β-Si3N4(0001) with 6.0 NH2 and 6.0 NH per nm², band of the Hf-O stretch of O bonded to C and Hf (mixed with the torsion of NH2 bonded to Si; one mode per cell) at the reacting site after the step N-H* + Hf(MeCp)2Me(OMe) → N-Hf(MeCp)2(OMe)* + CH4, 1.5 nm² cell; r²SCAN+rVV10 (remark: not checked against measurements; the product may have lower forms; less sure, as it couples to atoms that were held); I_IR per cell (E ⊥ surface) 1.4 km/mol
otherwise hydrogen-terminated Si(110) surface, band of the scissor of SiH2 bonded to two Si (one mode per cell) at the reacting site after the step Si2H6(g) → Si2H5* + H* (at two bonded surface atoms (bare Si and bare Si)), cell area 1.3 nm²; GGA-PBEsol (remark: not checked against measurements; the product may have lower forms; rough, from few k-points); infrared intensity per cell, sum of the two in-plane polarizations 12 km/mol
amorphous SiO2 with 4.1 OH per nm², band of the O-H stretch of weakly hydrogen-bonded OH bonded to Si (one mode per cell) at the reacting site after the step O-H* + SiMe3Cl → O-SiMe2Cl* + CH4, 1.5 nm² cell; GGA-PBEsol (remark: not checked against measurements; one small patch, and a learned potential made the glass; the product may have lower forms); I_IR per cell (E ⊥ surface) 76 km/mol
AlN(0001), with NH2 on three in four of the top Al atoms and NH3 on the rest, band of the Al-N stretch of NH3 bonded to Al (mixed with the motion of the slab's own bonds; wag of NH2 bonded to Al; 4 modes per cell), 1.0 nm² cell; GGA-PBEsol (remark: not checked against measurements; the slab has an unscreened polarization field); I_IR per cell (E ⊥ surface) 6.2 km/mol
hydroxyl-terminated α-Al2O3(0001) (15.3 μ-OH/nm²), band of the bend of OH bonded to two Al (the 3rd highest in wavenumber of 3 such; one mode per cell) at the reacting site before the step O-H* + Hf(MeCp)2Me(OMe) → O-Hf(MeCp)2(OMe)* + CH4, cell area 1.4 nm²; GGA-PBEsol (remark: not checked against measurements; less sure, as it couples to atoms that were held); I_IR per cell (E ⊥ surface) 4.8 km/mol